Calculated properties

- trigonal WMo2 (space group P-3m1): DFT-r2SCAN lowest optical-branch frequency at the BZ center (negative for an imaginary mode) 181.1 1/cm
- cubic Hf6GaPb (space group Pm-3): DFT-PBE theoretical density 12.98 g/cc, mean nearest-neighbour distance 2.837 angstrom, cell length a 5.565 angstrom, Hf-site bond length averaged over the 14 nearest neighbours 3.234 angstrom
- rosiaite-type calcium metaantimonate: DFT-PBEsol hole eff. mass (directional harmonic avg.) 3.255 m_e
- orthorhombic CdHgSSe (space group Pmm2), +3.6% equibiaxial strain in (001): RPBE computed E_gap 0.00 eV